Calculated properties

| formula | space group | case | theory | remark | result |
|---|---|---|---|---|---|
| In-Ga-O in the amorphous phase (In:Ga at. ratio 1:2) | - | O atom (bonded to 2 In and 1 Ga; 3.49 Å from the defect) at interstitial H (charge +1; as a hydroxyl; nearest metals Ga at 2.5 Å, Ga at 2.6 Å, Ga at 2.8 Å, Ga at 2.9 Å and In at 3.1 Å) | HSE06 on r²SCAN geometries | such values missed their lab check; a learned potential made the glass; includes a lasting rearrangement of the glass | quadrupole coupling C_Q of ¹⁷O 6.42 MHz |
| α-Al2O3 | R-3c | Na on Al's site, net spin 1 μB at charge -1 and 0 μB at charge -2 | DD-r²SCAN | - | mass-weighted displacement ΔQ between the charge states (-1/-2) 1.50 amu^½ Å; largest displacement of an atom between the charge states (-1/-2) 0.15 Å |
| wurtzite AlN with Mg on 25% of the cation sites and Ge on 25% of the cation sites | - | stress-free, one quasi-random Al24Mg12Ge12N48 cell, uniform polarization reversal through the layered hexagonal structure | HSE06 on r²SCAN+rVV10 geometries | not checked against measurements | switching barrier 269.2 meV per formula unit |
| (2×1) dimer reconstruction of silicon (100) bearing one chemisorbed hydrogen atom on each dimer atom | - | reaction Si-H* + SiH2(NEt2)2 → Si-NEt2* + SiH3(NEt2) (ligand's swap with surface hydrogen), cell area 1.18 nm² | r²SCAN+rVV10 | crowded by its periodic images; so low a frequency is only rough | lower bound on the transition state's imaginary frequency 185 cm-1 |
| ZrN | Fm-3m | under a constant hydrostatic tension of 2 GPa, in shear on (110) along [1-10], other stresses relaxed, stress and strain counted from the hydrostatic state | PBEsol | past the first instability in r2SCAN | true shear stress (at 14% shear strain) 25.5 GPa; true shear stress (at 17.5% shear strain) 26.5 GPa; true shear stress (at 21% shear strain) 26.2 GPa; true shear stress (at 24.5% shear strain) 24.9 GPa |
| amorphous In-Ga-Zn oxide (In:Ga:Zn = 4:1:1) | - | In atom (bonded to 4 O and 1 H; to 6 O without the defect; 2.02 Å from the defect) at an O vacancy holding one H (charge -1; as H on metal; the missing O was bonded to 4 In; nearest metals In at 1.8 Å, In at 2.1 Å, In at 2.5 Å, In at 2.5 Å and Ga at 3.4 Å) | HSE06 on r²SCAN geometries | such values missed their lab check, which had only other elements; a learned potential made the glass; it may ionize in a larger cell; metals trap two of the electrons, and in HSE06 such forms are almost never as stable as charge +1; the sign means little, as η is near 1 | quadrupole coupling C_Q of ¹¹⁵In -136 MHz |
| reaction HCl + SnF3(OSi(OH)3) → Si(OH)4 + SnF3Cl in aqueous solution | - | non-ionized species at 1 mol·L⁻¹ in pure water, solvent not modeled explicitly | r²SCAN-D4/SMD//B3LYP-D4 | checked against only a few measurements | Gibbs energy of reaction at 25 °C -54.2 kJ/mol |
| gas-phase protolysis Al(CH3CH(CH3)O)(CH3)I + HI → Al(CH3CH(CH3)O)I2 + CH4 | - | - | ωB97M-V//ωB97X-D3(BJ) | this method missed its lab check on activation energies | activation enthalpy at 298 K (from separated reactants, singlet path) 32.3 kJ/mol |
| gas-phase proton-transfer reaction Sn(CH3O)2(CH3)2 + CH3OH → Sn(CH3O)3(CH3) + CH4 | - | - | ωB97X-D3(BJ) | - | Sn-O distance (new bond in the first product) 1.95 Å; Sn-O Mayer bond order (new bond in the first product) 0.88; Hirshfeld charge on the Sn in the first product 0.74 e; H-C distance (new bond in the second product) 1.10 Å; H-C Mayer bond order (new bond in the second product) 1.00 |
| gaseous NiClI | - | - | ωB97X-D3(BJ) | - | dipole moment 0.89 D |
| excess argon atom in a-WN | - | in one cell, at the most stable site, with nearby atoms W 2.54, N 2.64, N 2.68, N 2.69, W 3.02, W 3.19 Å away, without zero-point energy | RPBE on rescaled r²SCAN geometries | not checked against measurements; a most stable site has a host atom moved to another place, and a lower one may have been missed; a learned potential made the glass | solution energy at the most stable site (per atom, from Ar gas) 3.01 eV |
| H:Si0.5Ge0.5(100)-2×1 with both atoms of every dimer singly H-terminated | - | band of the C-C stretch of CH3 bonded to C (mixed with the rock of CH3 bonded to C; the higher in wavenumber of 2 such; 3 modes per cell) at the reacting site after the step Si-H* + Hf(NEtMe)4 → Si-Hf(NEtMe)3* + HNEtMe, 1.2 nm² surface cell | r²SCAN+rVV10 | not checked against measurements; one random arrangement of the alloy; the product may have lower forms | infrared intensity (per cell, field normal to the surface) 3.8 km/mol |